First-principles data

Task: estimate the B3LYP-D4/C-PCM result for the solvated second intermediate (INT2) in F⁻ cleavage of the Si-Ge bond of cluster Si(OH)F2-GeH3 (SiGe model) in aqueous solution (3 further explicit waters, etchant at 1 mol/L, associative path; at this point: with the bond broken and a new group on the center).
Answer: Si–Ge distance to the leaving group 4.326 Å

Q: What does PBEsol give for a CuInP2S6-type monolayer of CuBiP2Se6 at the transition state of uniform reversal with its dipole opposite to the polar form's (dipole pointing up, out-of-plane field D/ε0, positive pointing up, clamped ions) (remark: not checked against measurements)?
A: The energy relative to its polar form at 2 V/nm is 56.65 meV per 10-atom cell.